Computed values

compound & space group & system & functional & remark & theoretical energy gap [eV] \\
\hline
monoclinic O4 W1 Zn2 & C2/c, monoclinic & (001)-oriented surface, 6.5-Å-thick slab & HISS & doubtful: the cells may differ in a second way, such as a distortion that only some of them made, so their differences needn't come from the stated change & 2.59 \\